crystal; space group; functional; result
Li2PdF4; P21/c; r²SCAN+rVV10; "effective electron mass mn* in the direction of lowest mass 1.11 m_0; electron DOS mass 5.42 m_0; energy separation to the next conduction band at the CBM 0.31 eV; smallest splitting between the lowest and next conduction bands near the conduction band minimum 0.13 eV; lowest hole effective mass in any crystal direction 0.50 m_0; maximum eigenvalue of the hole effective-mass tensor 24.91 m_0"
orthorhombic ZnYCsSe3; Cmcm; DFT (r2SCAN); "effective electron mass mn* in the direction of lowest mass 0.29 m_0; electron effective mass in the heaviest direction 3.09 m_0; electron DOS mass 1.24 m_0; energy separation to the next conduction band at the CBM 0.45 eV; smallest splitting between the lowest and next conduction bands near the conduction band minimum 0.20 eV; absolute CBM offset between spin channels 0.00 eV"